Calculated properties

According to harmonic transition-state theory on r2SCAN+rVV10//rev-vdW-DF2, the surface reaction AlH(ads) → Al(ads) + H(ads) on Mo(110) (remark: the same calculation in rev-vdW-DF2 missed its lab check on barriers) has a log10 of the forward rate coefficient in s⁻¹ at 200 °C of 11.2, a log10 of the forward rate coefficient in s⁻¹ at 300 °C of 11.5, a log10 of the forward rate coefficient in s⁻¹ at 400 °C of 11.7 and a log10 of the backward rate constant in site⁻¹ s⁻¹ at 300 °C and unit coverages of 8.4.